First-principles data

crystal & symmetry & case & functional & surface formation energy [J m-2] \\
\hline
TbLu & P-6m2 & (20-21) surface & r2SCAN & 1.10 \\
Be2AsN3 & Cmc21 & (100) surface & r2SCAN & 1.57 \\
NaPH2 & C2/c & (001) surface & r2SCAN+rVV10 & 0.24 \\
NaRhSe$_{2}$ & P$\bar{3}$m1 & (10$\bar{1}$3) face & r2SCAN+rVV10 & 0.77 \\
tantalum mononitride & P$\bar{6}$2m & (11$\bar{2}$2) face & r2SCAN & 2.72 \\
Sc$_{4}$SnN$_{3}$ & P6$_{3}$/mmc & (10$\bar{1}$1) face & r2SCAN & 1.56 \\
Sr4Ca11ZnO16 & I4/mmm & (100) surface & r2SCAN & 0.64 \\
Ni$_{2}$Pd & I4/mmm & (001) face & r2SCAN & 1.96 \\
YNiGa4 & Cmcm & (150) surface, no spin & r2SCAN & 1.21 \\
4H-BaRhO3 & P63/mmc & (11-20) surface & r2SCAN & 1.07 \\
Hf$_{2}$V$_{2}$C$_{3}$ & C2/m & (31$\bar{1}$) face & r2SCAN & 2.12 \\
SmNiP & P6$_{3}$/mmc & (11$\bar{2}$8) face, non-spin-polarized & r2SCAN & 1.45 \\
GdPd3 & Pm-3m & (221) surface & r2SCAN & 1.58 \\
Ca$_{7}$Zn$_{24}$PdO$_{32}$ & P1 & (1$\bar{1}$0) face & r2SCAN & 0.76 \\
Ni$_{2}$GaGe$_{3}$ & C222$_{1}$ & (011) face, non-spin-polarized & r2SCAN & 1.11 \\
EuZn2Sn2 & P4/nmm & (103) surface & r2SCAN+rVV10 & 0.84 \\